At the RPBE//rev-vdW-DF2 level, an adlayer of atomic C on Ru(10-11) (0.93 nm² cell) shows an average formation energy per adsorbate with respect to CH4 and H2 gases, 1.1 adsorbates/nm² of 0.89 eV, an average formation energy per adsorbate with respect to CH4 and H2 gases, 4.3 adsorbates/nm² of 1.13 eV, an average formation energy per adsorbate with respect to CH4 and H2 gases, 5.4 adsorbates/nm² of 1.31 eV and an average formation energy per adsorbate with respect to CH4 and H2 gases, 7.6 adsorbates/nm² of 1.60 eV.
According to optB88-vdW//rev-vdW-DF2, an adlayer of atomic Cl on Al/Ru-terminated RuAl(110) (1.01 nm² cell) (remark: not checked against measurements) has a mean energy of formation per adsorbate from Cl2(g) at 1.0 per nm² of -2.27 eV, a mean energy of formation per adsorbate from Cl2(g) at 3.0 per nm² of -2.28 eV, a mean energy of formation per adsorbate from Cl2(g) at 4.9 per nm² of -2.27 eV, a mean energy of formation per adsorbate from Cl2(g) at 5.9 per nm² of -2.27 eV, a mean energy of formation per adsorbate from Cl2(g) at 7.9 per nm² of -2.22 eV and a mean energy of formation per adsorbate from Cl2(g) at 9.9 per nm² of -1.95 eV.
At the rev-vdW-DF2 level, acetylacetonate adsorbates on molybdenum (111) (1.2 nm² cell, acac: acetylacetonate) (remark: not checked against measurements; a forced packing, past saturation) shows a ΔE_f per adsorbate at θ = 5.0 nm⁻² (ref. CH4(g), H2O(g), H2(g)) of 4.34 eV.
According to RPBE//rev-vdW-DF2, an adlayer of EtCp on Ir(111) (1.61 nm² cell) (remark: not checked against measurements) has an average formation energy per adsorbate with respect to CH4 and H2 gases, 0.6 adsorbates/nm² of 7.28 eV, an average formation energy per adsorbate with respect to CH4 and H2 gases, 1.2 adsorbates/nm² of 7.41 eV, an average formation energy per adsorbate with respect to CH4 and H2 gases, 1.9 adsorbates/nm² of 7.52 eV, an average formation energy per adsorbate with respect to CH4 and H2 gases, 2.5 adsorbates/nm² of 7.59 eV and an average formation energy per adsorbate with respect to CH4 and H2 gases, 3.1 adsorbates/nm² of 8.22 eV.
According to RPBE//rev-vdW-DF2, an adlayer of CN on Mo/Si-terminated tetragonal MoSi2(110) (1.25 nm² cell) (remark: not checked against measurements) has a ΔE_f per adsorbate at θ = 0.8 nm⁻² (ref. CH4(g), NH3(g), H2(g)) of 2.81 eV, a ΔE_f per adsorbate at θ = 2.4 nm⁻² (ref. CH4(g), NH3(g), H2(g)) of 2.79 eV, a ΔE_f per adsorbate at θ = 5.6 nm⁻² (ref. CH4(g), NH3(g), H2(g)) of 2.99 eV and a ΔE_f per adsorbate at θ = 6.4 nm⁻² (ref. CH4(g), NH3(g), H2(g)) of 3.07 eV.
According to RPBE//rev-vdW-DF2, atomic F adlayer on Si-terminated C54-TiSi2(111) (lateral cell area: 1.36 nm²) (remark: not checked against measurements; the surface itself rearranges) has a mean energy of formation per adsorbate from F2(g) at 4.4 per nm² of -3.68 eV, a mean energy of formation per adsorbate from F2(g) at 6.6 per nm² of -3.66 eV and a mean energy of formation per adsorbate from F2(g) at 8.8 per nm² of -3.66 eV.
According to rev-vdW-DF2, an adlayer of C2H5 on Rh(111) (1.01 nm² cell) has an average formation energy per adsorbate with respect to CH4 and H2 gases, 1.0 adsorbates/nm² of 0.95 eV, an average formation energy per adsorbate with respect to CH4 and H2 gases, 2.0 adsorbates/nm² of 0.95 eV, an average formation energy per adsorbate with respect to CH4 and H2 gases, 3.0 adsorbates/nm² of 0.95 eV, an average formation energy per adsorbate with respect to CH4 and H2 gases, 4.0 adsorbates/nm² of 0.94 eV, an average formation energy per adsorbate with respect to CH4 and H2 gases, 5.0 adsorbates/nm² of 1.00 eV and an average formation energy per adsorbate with respect to CH4 and H2 gases, 6.0 adsorbates/nm² of 1.09 eV.
At the r2SCAN+rVV10//rev-vdW-DF2 level, an adlayer of NbCp on Si-terminated NbSi2(10-12) (lateral cell area: 1.53 nm²) (remark: not checked against measurements; the program warned about an electronic state) shows an E_f per adsorbate at 5.2 nm⁻² (average, referenced to Nb(s), CH4(g) and H2(g)) of 6.12 eV.
According to rev-vdW-DF2, an adlayer of atomic Cl on Ni/Si-terminated NiSi(111) (1.16 nm² cell) (remark: not checked against measurements; the surface itself rearranges; may be far too high, as forms that rebuild the surface were set aside) has a mean energy of formation per adsorbate from Cl2(g) at 12.1 per nm² of -1.38 eV.
At the rev-vdW-DF2 level, a layer of Br* adatoms on Si-terminated HfSi(210) (axis convention b < c < a) (lateral cell area: 1.07 nm²) (remark: not checked against measurements) shows a mean energy of formation per adsorbate from Br2(g) at 7.5 per nm² of -1.89 eV, a mean energy of formation per adsorbate from Br2(g) at 8.4 per nm² of -1.76 eV and a mean energy of formation per adsorbate from Br2(g) at 9.4 per nm² of -1.59 eV.
According to rev-vdW-DF2, NH2 adsorbed on W(110) (lateral cell area: 1.14 nm²) has an average formation energy per adsorbate with respect to NH3 and H2 gases, 10.5 adsorbates/nm² of -0.99 eV, an average formation energy per adsorbate with respect to NH3 and H2 gases, 12.3 adsorbates/nm² of -0.82 eV and an average formation energy per adsorbate with respect to NH3 and H2 gases, 14.1 adsorbates/nm² of -0.66 eV.
According to r2SCAN+rVV10//rev-vdW-DF2, atomic oxygen adsorbed as a layer on Si-terminated tetragonal WSi2(112) (lateral cell area: 1.24 nm²) (remark: not checked against measurements; the surface itself rearranges; at best metastable in rev-vdW-DF2; may be far too high, as forms that rebuild the surface were set aside) has a mean energy of formation per adsorbate from O2(g) at 19.3 per nm² of -3.40 eV.
At the rev-vdW-DF2 level, an atomic C overlayer on Si-terminated IrSi(011), with axes b < a < c (lateral cell area: 1.57 nm²) (remark: not checked against measurements; the surface itself rearranges; at best metastable in rev-vdW-DF2) shows an average formation energy per adsorbate with respect to CH4 and H2 gases, 10.2 adsorbates/nm² of 2.90 eV, an average formation energy per adsorbate with respect to CH4 and H2 gases, 10.8 adsorbates/nm² of 2.91 eV and an average formation energy per adsorbate with respect to CH4 and H2 gases, 11.4 adsorbates/nm² of 2.96 eV.
At the rev-vdW-DF2 level, an adlayer of Cp on Si-terminated Mo3Si(110) (lateral cell area: 2.03 nm²) (remark: not checked against measurements) shows an average formation energy per adsorbate with respect to CH4 and H2 gases, 0.5 adsorbates/nm² of 5.15 eV, an average formation energy per adsorbate with respect to CH4 and H2 gases, 1.5 adsorbates/nm² of 5.18 eV, an average formation energy per adsorbate with respect to CH4 and H2 gases, 2.0 adsorbates/nm² of 5.18 eV, an average formation energy per adsorbate with respect to CH4 and H2 gases, 2.5 adsorbates/nm² of 5.22 eV, an average formation energy per adsorbate with respect to CH4 and H2 gases, 3.0 adsorbates/nm² of 5.30 eV and an average formation energy per adsorbate with respect to CH4 and H2 gases, 3.4 adsorbates/nm² of 5.38 eV.
At the optB88-vdW//rev-vdW-DF2 level, a layer of adsorbed CHC on the Si-terminated PtSi(011) slab (axes labelled so that b < a < c) (lateral cell area: 1.58 nm²) (remark: not checked against measurements; the surface itself rearranges; at best metastable in rev-vdW-DF2; a forced packing, past saturation) shows an average formation energy per adsorbate with respect to CH4 and H2 gases, 11.4 adsorbates/nm² of 4.31 eV.
According to rev-vdW-DF2, adsorbed layer of P atoms on Al/Rh-terminated RhAl(110) (lateral cell area: 1.01 nm²) (remark: not checked against measurements) has an average formation energy per adsorbate with respect to PH3 and H2 gases, 13.8 adsorbates/nm² of -0.67 eV, an average formation energy per adsorbate with respect to PH3 and H2 gases, 14.8 adsorbates/nm² of -0.61 eV and an average formation energy per adsorbate with respect to PH3 and H2 gases, 15.8 adsorbates/nm² of -0.53 eV.